Computed values

Q: What does optB88-vdW//r2SCAN+rVV10 give for Mo(CO)6 adsorbed on a full inhibitor layer of isopropanol (bound by iPrOH → C3H7O* + ½ H2; 4.0 per nm²), less one molecule per cell, on W(110) (clean surface) (1.48 nm² supercell) (remark: not checked against measurements; it binds more strongly between the inhibitors)?
A: The adsorption energy of the intact molecule, negative when bound is -0.52 eV.

Q: What does r2SCAN+rVV10 give for WF6 adsorbed on methylated a-SiO₂ (SiOCH model) with 2.8 Si-CH₃ and 1.4 OH per nm² (1.45 nm² supercell) (remark: not checked against measurements; one patch of a glass that a learned potential made; the slab may have a lower form)?
A: The adsorption energy of the intact molecule, negative when bound is -0.52 eV.

Q: What does r2SCAN+rVV10 give for bis(ethylcyclopentadienyl)ruthenium adsorbed on a full inhibitor layer of 1-hexyne (bound by BuCCH → C6H9* + ½ H2; 6.3 per nm²), less one molecule per cell, on bare Ru(0001) (1.57 nm² cell) (remark: not checked against measurements)?
A: The adsorption energy of the intact molecule, negative when bound is -0.64 eV.